Computed values

crystal	symmetry	functional	result
O5S2Sc2Ti2	I4/mmm	DFT (r2SCAN)	number of electrons in occupied 3p states per S atom 4.8; band center ε_3p − E_VBM of occupied S states -2.12 eV
lead cadmium sulfide Pb2CdS3	Imm2	r2SCAN shifted to the HSE06 gap+SOC	RI at 589 nm (along a) 4.29; refractive index at 589 nm for light polarized along b 4.16; index of refraction for c-polarized light (589 nm) 4.29
Co2SeS	P2	r2SCAN+rVV10	selenium electric field gradient (Vzz) -4.56 ×10²¹ V/m²; EFG asymmetry parameter η at the Se site 0.26; sulfur electric field gradient (Vzz) -3.31 ×10²¹ V/m²; EFG asymmetry parameter η at the S site 0.23; unsigned quadrupole coupling constant (QCC) of S 5.56 MHz; highest ν_NQR(S) 2.80 MHz
Y2FeGe4	Amm2	DFT (r2SCAN)	maximum sphere-projected spin moment 2.08 μ_B
La(CN2)F	Cmcm	hybrid DFT (HSE06)	calculated bandgap energy 3.95 eV
Br3I3Ti2	Pm	r2SCAN+U+rVV10 shifted to the HSE06 gap	long-wavelength refractive index 2.21; ε∞ 4.87; refractive index at a wavelength of 589 nm 2.40; long-wavelength refractive-index anisotropy 0.212; birefringence Δn at 589 nm 0.308; E_onset (direct absorption, α = 1/μm) 2.31 eV
intermetallic Ti3Ga4	I4/mmm	DFT (r2SCAN)	shortest Ga–Ga distance 2.56 angstrom; shortest Ti–Ga distance 2.68 angstrom
intermetallic BaMg5Pt2	Immm	DFT (r2SCAN)	K0 47 GPa